DFT results

LDA gives IrPTe (P2₁3, No. 198) an electron effective mass of 0.57 mₑ. r²SCAN gives Cd6MgTe7 (R3m) an electron effective mass of 0.11 mₑ. HISS gives Ca3La3As2PS3 (Cm) (remark: doubtful) an electron effective mass of 0.33 mₑ. r²SCAN gives Ag₂PbSnCl₆ (R3, No. 146) an electron effective mass of 1.04 mₑ.